Simulation summary

Q: What does r²SCAN on HSE06 geometries give for a C-vacancy complex in Ge (at the measured lattice, charge -3, spin 1/2, about Cs symmetry, nucleus: Ge with 4 Ge at 2.45 to 2.46 Å, 5.8 Å from the atom with the most spin, mean of 2 alike) (remark: the isotropic part lacks core polarization)?
A: The isotropic hyperfine coupling A_iso of the ⁷³Ge nucleus is -2.37 MHz and the uniaxial part (A∥ − A_iso)/2 of the Ge-73 hyperfine tensor is -1.01 MHz.